According to DFT-r2SCAN, Ca₂AgAl intermetallic (P2₁/m) has a compression modulus of 36 GPa.

According to r²SCAN+rVV10, NiSc7Br12 (R-3) has a compression modulus of 32 GPa.

At the DFT-r2SCAN level, ScMgRh4Ga2 (P4/mmm) shows a compression modulus of 178 GPa.

At the DFT-r2SCAN level, calcium platinum ruthenium oxide (Ca₂PtRuO₆) (C2/m) shows a compression modulus of 187 GPa.